First-principles data

CoIrSi₄ [R3̄m, rhombohedral]; PET-OMat-S (machine-learned potential); B0 162 GPa
SiGe [C2/c, monoclinic], external pressure of 0.5 GPa; DFT-PBE; calculated bandgap energy 0.55 eV [experiment: Si0.5Ge0.5 (alloy, amorphous): optical gap 1.45 eV (film, hydrogenated a-Si,Ge:H, about 50 at.% Ge, glow discharge, Tauc plot)]